First-principles data

RbK2Cu3Bi2 (space group R-3m) was studied in DFT-HSE06, where its K0 equals 18 GPa.
Ir2Nb (space group C2/m) (at the lattice parameters of CrIr2) was studied in MACE-MPA-0 (machine-learned potential), where its K0 equals 622 GPa.
ordered Tl2Se2.5Te0.5 (space group I4/m) was studied in SevenNet-l3i5 (machine-learned potential), where its K0 equals 27 GPa.
Within rVV10, ordered MnTe0.375Se0.625 (space group Cm) (remark: not the ground state) is found to have a K0 of 29 GPa.